Simulation summary

| crystal | space group | system | theory | frequency below which heat is carried in 100 nm grains (50%) [cm-1] | frequency below which heat is carried in 100 nm grains (90%) [cm-1] |
|---|---|---|---|---|---|
| monoclinic NaSr2AlP3 | C2/m | at T = 300 K | r2SCAN | 47 | 219 |
| monoclinic Li2ZnGeO4 | Pc | at T = 600 K | r2SCAN | 72 | 176 |
| Ba2LaInS5 | Cmc21 | at 300 K | r2SCAN+rVV10 | 59 | 123 |
| AuAsS | Pca21 | at 600 K | r2SCAN+rVV10 | 46 | 95 |
| monoclinic Nb2PtSe2S4 | C2/m | at T = 300 K | r2SCAN+rVV10 | 84 | 201 |
| monoclinic SrNb2O6 | C2/m | at T = 600 K | r2SCAN | 88 | 569 |
| monoclinic Ca2TeO5 | C2/c | at T = 600 K | r2SCAN | 80 | 378 |
| triclinic Na4GeO4 | P-1 | at T = 600 K | r2SCAN | 69 | 195 |